1. HfVN2 [P-6m2], (11-20) surface, 7.1 Å film: r2SCAN meta-GGA work function 2.74 eV
2. MnTi$_3$O$_8$ [P6$_3$mc], neutral V$_{O}$ (site 2 of 4), vs. pure elements, 24 atoms/cell: PW91 (remark: doubtful: it includes the strain energy of another functional's geometry) formation energy 3.23 eV
3. Cu$_2$Ni$_2$N [P4/mmm], Al$_{Cu}$, 8.33% Al substitution: r2SCAN meta-GGA (remark: doubtful) density of states within about 0.4 eV of the Fermi level 0.515 states/eV per atom
4. ThCr2Si2-type Ir$_2$YSi$_2$, Ge$_{Si}$, site fraction 1/10: DFT (PBE) density of states within about 0.4 eV of the Fermi level 0.322 states/eV per atom